## monoclinic MgCd2Cu2HgO6 (Cm)
PBEsol results
mean distance from the Cu site to its 4 nearest neighbours: 1.963 Å

## monoclinic CuCdZn2O4 (Pm)
PBE results
mean distance from the Cu site to its 4 nearest neighbours: 1.982 Å

## MgCu5O6 (Cm)
PBE results
mean distance from the Cu site to its 4 nearest neighbours: 1.969 Å

## monoclinic Ba3Cu2As4 (C2/m)
PBE results
mean distance from the Cu site to its 4 nearest neighbours: 2.528 Å

## monoclinic CdMg2CuO4 (Pm)
PBEsol results
mean distance from the Cu site to its 4 nearest neighbours: 2.002 Å

## monoclinic CuInCl4 (C2/m)
PBE+D3(BJ) results
mean distance from the Cu site to its 4 nearest neighbours: 2.523 Å

## monoclinic CdCu3O4 (Cm)
PBEsol results
mean distance from the Cu site to its 4 nearest neighbours: 1.943 Å

## monoclinic MgCu3O4 (Pm)
PBEsol results
mean distance from the Cu site to its 4 nearest neighbours: 1.939 Å

## monoclinic CuCdZn4O6 (Cm)
PBE results
mean distance from the Cu site to its 4 nearest neighbours: 1.992 Å

## monoclinic Cu5S4Te (Cm)
PBEsol results
mean distance from the Cu site to its 4 nearest neighbours: 2.283 Å